First-principles data

the reaction HCOOH* → HCO* + OH* on Ir(111) precovered with 1.9 (MeCp) per nm², 1.61 nm² cell by optB88-vdW//rev-vdW-DF2 (remark: the same calculation in rev-vdW-DF2 missed its lab check on clean surfaces' barriers; the clean surface's cell may differ in width) → energy of the transition state less that on the clean surface, both relative to the gas 0.00 eV
reaction Rh(cod)(Cp)* → Rh(Cp)* + cod* on Rh(211) precovered with 1.1 (Cp) per nm², 1.78 nm² cell, cod: 1,5-cyclooctadiene by RPBE//rev-vdW-DF2 (remark: DFT didn't follow the whole path; the clean surface's value is doubtful) → energy of the transition state less that on the clean surface, both relative to the gas 1.11 eV
formation of Ni(CH2CHCH2)(CH2CHCH)* and H* from Ni(CH2CHCH2)2* on the Al/Ni-terminated NiAl(110) slab with Al preadsorbed at an areal density of 12.8 nm⁻², 0.94 nm² cell by optB88-vdW//rev-vdW-DF2 (remark: the same calculation in rev-vdW-DF2 missed its lab check on clean surfaces' barriers; the surface itself rearranges; it binds differently on the clean surface) → energy of the transition state less that on the clean surface, both relative to the gas -0.86 eV
MoOCl4(a) → MoCl4(a) + O(a) on Si-terminated Mo3Si(110) predosed to a coverage of 7.4 Cl atoms/nm², 1.35 nm² cell by r2SCAN+rVV10//rev-vdW-DF2 (remark: the same calculation in rev-vdW-DF2 missed its lab check on clean surfaces' barriers; the layer rearranges into a higher form than its reference, and a lower one may exist; it binds differently on the clean surface) → energy of the transition state less that on the clean surface, both relative to the gas 3.12 eV
reaction TaF5* + H* → TaF4* + HF* on Al-terminated Al3Ta(110) precovered with 17.2 H per nm², 1.4 nm² cell by rev-vdW-DF2 (remark: this method missed its lab check on clean surfaces' barriers; the barrier may be too high, as the path starts above the reactants' lowest state; the surface itself rearranges; the layer rearranges into a higher form than its reference, and a lower one may exist; the search may have missed a lower arrangement of the layer; may include a further rebuilding of the surface; only an estimate, as no saddle converged; it binds differently on the clean surface) → energy of the transition state less that on the clean surface, both relative to the gas 3.08 eV
CH3CH2OH* → CH3CH2O* + H* on Ru(0001) with 1.3 2,3-dimethylbutadiene molecules per nm² preadsorbed, 1.59 nm² cell, dmbd: 2,3-dimethylbutadiene by r2SCAN+rVV10//rev-vdW-DF2 (remark: the same calculation in rev-vdW-DF2 missed its lab check on clean surfaces' barriers; the clean surface's cell may differ in width) → energy of the transition state less that on the clean surface, both relative to the gas 0.07 eV
reaction RuCl4* + H* → RuCl3* + HCl* on Ru/Si-terminated CsCl-type RuSi(110) precovered with 12.3 H per nm², 0.97 nm² cell by r2SCAN+rVV10//rev-vdW-DF2 (remark: the same calculation in rev-vdW-DF2 missed its lab check on clean surfaces' barriers; the clean surface's value is doubtful) → energy of the transition state less that on the clean surface, both relative to the gas 2.06 eV
reaction SiH2I2* → SiHI2* + H* on Si-terminated MnP-type RhSi(011) (axes b < a < c) precovered with 4.4 PF3 per nm², 1.58 nm² cell by r2SCAN+rVV10//rev-vdW-DF2 (remark: the same calculation in rev-vdW-DF2 missed its lab check on clean surfaces' barriers; it binds differently on the clean surface; the clean surface's value is doubtful) → energy of the transition state less that on the clean surface, both relative to the gas 0.98 eV